First-principles data

We ran PBEsol on the band of the Hf-O stretch of O bonded to Hf and three Zr (mixed with the Zr-O stretch of O bonded to Hf and three Zr; Zr-O stretch of O bonded to Hf and Zr; one mode per cell) at the reacting site before the step O-H* + O-HfCl3* → (O)2HfCl2* + HCl (earlier: HfCl4 binds at O-H and loses Cl as HCl) on hydroxyl-covered monoclinic ZrO2(-111) with 4.5 bridged OH groups per nm² (lateral cell size 1.3 nm²) (remark: not checked against measurements; less sure, as it couples to atoms that were held; rough, from few k-points) and found that its IR intensity per cell summed over both in-plane directions is 200 km/mol.
When the reaction O-SiMe2(NMe2)* + H2O → O-SiMe2(OH)* + HNMe2 (co-reactant's ligand exchange; following O-H* + SiMe2(NMe2)2 → O-SiMe2(NMe2)* + HNMe2; the grafted Si is bonded to one O of the surface) on amorphous InGaZnO4 surface with 6.9 OH groups per square nanometer (periodic cell with a 1.16 nm² cross section) is calculated with r²SCAN+rVV10 (remark: one patch of a glass that a learned potential made), the change in outward dipole moment per cell from the pre-reaction to the post-reaction surface (any gaseous product removed) is -0.34 e Å.